Simulation summary

At the DFT-PBE level, Li3UO4 in I4/mmm shows an average volume per atom of 10.7 Å³ per atom. According to DFT-r2SCAN, Yb<sub>2</sub>Ni<sub>7</sub> in #166 (remark: the magnetic order is undecided) has a net magnetization of 0.36 μB per atom. According to r2SCAN+rVV10, CsMnFeTe<sub>3</sub> in #12 has a ΔE<sub>f</sub> of -0.64 eV per atom. According to DFT-r2SCAN, ScMoO<sub>3</sub> in #161 has a maximum on-site magnetic moment of 1.49 μ_B, a μ<sub>0M</sub> of 0.00 T and an E(lowest non-FM order) − E(FM) of -149.8 meV per magnetic atom. According to r2SCAN+rVV10, Mg<sub>5</sub>O<sub>3</sub>(TeO<sub>3</sub>)<sub>2</sub> in #155 has a ΔE<sub>f</sub> of -2.27 eV per atom. According to r2SCAN+rVV10, MnPO<sub>4</sub> in #15 has a net magnetization of 0.67 μB per atom. According to DFT-PBE, SiB2O5 in I-4 has an average volume per atom of 25.2 Å³ per atom. According to DFT-r2SCAN, Nb<sub>5</sub>Co<sub>9</sub>Ga<sub>3</sub>Ge<sub>2</sub> in #81 has a net magnetization of 0.47 μB per atom. According to DFT-PBE, Cs2MgTiS4 in Fddd has a net magnetization of 0.00 μB per atom. At the DFT-r2SCAN level, KAg<sub>2</sub>F<sub>6</sub> in #41 shows a calculated density of 4.45 g cm⁻³, an energy relative to competing phases of 61 meV/atom and a cohesive energy E<sub>c</sub> of 2.98 eV per atom. At the DFT-PBE level, ThSbTe in #129 shows a ΔE<sub>f</sub> of -1.04 eV per atom. According to r2SCAN+rVV10, HfMnSb<sub>2</sub> in #164 has a maximum on-site magnetic moment of 4.02 μ_B, a μ<sub>0M</sub> of 0.53 T, a spin polarization ratio at the Fermi energy (absolute value) of 8 % and an E(lowest non-FM order) − E(FM) of 21 meV per magnetic atom.